Simulation summary

MACE-MPA-0 (machine-learned potential) gives La₂Ni₄AlSi₃ [P4̄m2, no. 115] a bulk modulus K of 100 GPa.
MACE-MPA-0 (machine-learned potential) predicts that SrRh4P3 [P4/mmm] has a bulk modulus K of 89 GPa.
DFT-PBEsol gives RhNiAl₂ [Fm3̄m, no. 225] a bulk modulus K of 189 GPa.
PET-OMat-S (machine-learned potential) gives Ag₂In₃Bi [Fmm2, no. 42] a bulk modulus K of 43 GPa.
PET-OMAD-S (machine-learned potential) gives Cd₅S₂SeTe₂ [Cm, no. 8] a bulk modulus K of 49 GPa.
MACE-MPA-0 (machine-learned potential) gives Au₂Cu₂O₃ [I4₁/amd, no. 141] a bulk modulus K of 94 GPa.
PET-OMat-S (machine-learned potential) predicts that Fe₇Co₅PtNi [P4mm, no. 99] has a bulk modulus K of 175 GPa.
PET-MAD-S 1.6 (machine-learned potential) gives Ga₃Al₂P₄As [R3m, no. 160] a bulk modulus K of 76 GPa.